Simulation summary

With r2SCAN+rVV10, we obtain for Bi2WY6 in P-62m an average Bader volume of Y of 19.6 Å^3, an average Bader volume of W of 50.2 Å^3 and an average Bader volume of Bi of 45.2 Å^3.

With r²SCAN, we obtain for La6Rh2PtN in R3 an imaginary part of the interband dielectric function at 0.5 eV of 69, an imaginary part of the interband dielectric function at 0.75 eV of 44, an imaginary part of the interband dielectric function at 1 eV of 31, an imaginary part of the interband dielectric function at 1.25 eV of 23, an imaginary part of the interband dielectric function at 1.5 eV of 20 and an imaginary part of the interband dielectric function at 2 eV of 14.

With HSE, we obtain for C5H6S4 in C2/c a calculated band gap of 3.0 eV.

With r²SCAN, we obtain for AlBaSi in P-6m2 a shortest Al–Si bond length of 2.49 angstrom and a shortest Ba–Al bond length of 3.60 angstrom.

Calculations on CoFe2Ni3 in Cmmm with r²SCAN yield a d ln M/d ln V of 0.41 and a K of 205 GPa.

Calculations on FeTi2W in P4/mmm with r²SCAN yield a density of states at the Fermi energy including spin-orbit interaction of 1.06 per eV per atom and an E_coh with spin-orbit coupling of 5.39 eV/atom.

With r2SCAN+U, we obtain for O17Rb4Si4U3 in C2/m a shortest Si–O bond length of 1.62 angstrom, a shortest U–O bond length of 2.01 angstrom and a shortest Rb–O bond length of 2.98 angstrom.

With r2SCAN+rVV10 shifted to the HSE06 gap, we obtain for Br6HgNa2Sr in R3 a refractive index at 589 nm (E ⊥ c) of 1.92 and an index of refraction for c-polarized light (589 nm) of 1.91.

With r²SCAN, we obtain for RhRuTa6 in I4/mmm an electric field gradient (EFG) Vzz at ruthenium nuclei of -12.6 ×10²¹ V/m², an asymmetry parameter of the electric field gradient at Ru of 0.00, an absolute value of eQV_zz/h at the ruthenium nucleus of 140 MHz, a highest pure quadrupole resonance frequency of ruthenium of 42.0 MHz, an electric field gradient (EFG) Vzz at rhodium nuclei of -8.30 ×10²¹ V/m² and an asymmetry parameter of the electric field gradient at Rh of 0.00.

With r²SCAN, we obtain for C2CoGd in Amm2 a d ln M/d ln V of 0.09 and a K of 165 GPa.

Calculations on HfZr2Ni2Pd2As4 in Pm with r²SCAN yield a shortest Ni–As bond length of 2.37 angstrom, a shortest Pd–As bond length of 2.47 angstrom, a shortest Zr–As bond length of 2.61 angstrom and a shortest Hf–As bond length of 2.71 angstrom.

With r2SCAN+rVV10, we obtain for Rb2CeSnTe4 in P2/m a mean atomic volume of 38 Å^3/atom.

With r2SCAN+rVV10, we obtain for Br2CuFRb in P21/m a magnetic moment per atom of 0.0 Bohr magnetons per atom.

With r2SCAN+U, we obtain for AmBa2Cu2NbO8 in P4/mmm an electron occupation of the 5p subshell per barium atom of 5.9, a mean energy of the filled barium 5p states measured from the valence band edge of -12.35 eV, an electron occupation of the 3d subshell per copper atom of 9.3, a mean energy of the filled copper 3d states measured from the valence band edge of -4.50 eV, an electron occupation of the 6d subshell per americium atom of 1.2 and a mean energy of the filled americium 6d states measured from the valence band edge of -4.35 eV.

Calculations on AsLa8Si5 in I-4 with r²SCAN yield a shortest La–Si bond length of 3.05 angstrom and a shortest La–As bond length of 3.08 angstrom.

Calculations on Au2IrSn4 in C2/m with r²SCAN yield a calculated Eg (with SOC) of 0.00 eV.